Simulation summary

* Cu2La5Pd5 in C2/m, no. 12: r2SCAN meta-GGA average volume per atom 23.5 Å3/atom